When Hf on Ca's site in Ca2HfO4 (Pbam) is calculated with r2SCAN with HSE06 band edges (remark: further charges may be stable), the unpaired electrons (charge +2) is 0.00 and the unpaired electrons (charge +1) is 1.